Calculated properties

[r²SCAN-L] Ta₆TiC₇ [#166]: mean density of states in a window of roughly ±0.4 eV centred on EF = 0.311 states/eV per atom
[DFT (LDA)] MgNi₂Te₃ [#182]: mean density of states in a window of roughly ±0.4 eV centred on EF = 0.586 states/eV per atom
[MVS] LaPt2B2C [I4/mmm]: mean density of states in a window of roughly ±0.2 eV centred on EF = 0.340 states/eV per atom
[PET-OMat-S (machine-learned potential)] W₂Mo₂STe₇ [#156], neutral Te-site vacancy (site 3 of 7), 36-site supercell, all Δμ = 0 relative to the elemental phases (remark: doubtful: it includes the strain energy of another functional's geometry): E_form = 2.6 eV
[SevenNet-0 (machine-learned potential)] VWAs₈ [#5]: highest phonon frequency at q = 0 for the cell used in the calculation = 247.5 cm^-1, energy of mixing ΔE_mix (reference states: WAs₄ and VAs₄, both in space group C2/c) = 15.96 meV/atom
[PET-OMat-S (machine-learned potential)] ZrRuFeSn [P-43m]: mean atomic volume = 16 Å³/atom
[DFT (r2SCAN)] Ti₂FeIr (110) surface [#123], thickness t = 8.4 Å (remark: doubtful): surface energy γ = 2.3 J m-2
[hybrid DFT (HSE06)] Ti₃InN (100) surface [#12], thickness t = 4.4 Å (remark: doubtful: it includes the strain energy of another functional's geometry): surface energy γ = 1.7 J m-2
[hybrid DFT (HSE06)] HfAg, (001) film, about 13 Å thick, with Zr for the outermost Hf: calculated energy band gap = 0.0 eV
[DFT (LDA)] ZnPSeS₂ [#12], freestanding sheet, number of layers: 2: ionization potential (IP) = 6.0 eV
[DFT (r2SCAN)] TiMnGaC [#186], neutral Mn self-interstitial, periodic cell with 32 atoms: mean density of states in a window of roughly ±0.4 eV centred on EF = 0.552 states/eV per atom, DOS spin polarization near EF = 1.48 %, highest spin moment of any atom = 2.664 μB
[r²SCAN+SOC] CoAl₂ [#123], Zn-on-Al substitution, substitution level 1/16 (remark: doubtful: it includes the strain energy of another functional's geometry): ΔE_sub = 0.4 eV